Simulation summary

Calculations on ZrC2N4 (R3c) with r2SCAN+rVV10 yield a net spin moment of 0.00 Bohr magnetons per atom.

Calculations on VFe3N4 (P-43m) with PBEsol yield a net spin moment of 0.00 Bohr magnetons per atom.

Calculations on ZnSbSe (R3m) with r2SCAN+D4 yield a net spin moment of 0.00 Bohr magnetons per atom.

With r2SCAN+rVV10, we obtain for TiCrZnSe3S (P41) (remark: the magnetic order is undecided) a net spin moment of 0.57 Bohr magnetons per atom.

Calculations on CrNb15O13 (P4/nmm) with r²SCAN yield a net spin moment of 0.00 Bohr magnetons per atom.

With r²SCAN, we obtain for Sr4ON2 (P-1) a net spin moment of 0.00 Bohr magnetons per atom.

Calculations on Be3SiO4 (C222) with r²SCAN yield a net spin moment of 0.00 Bohr magnetons per atom.

With r2SCAN+rVV10, we obtain for Be2ZrC2 (P-3m1) a net spin moment of 0.00 Bohr magnetons per atom.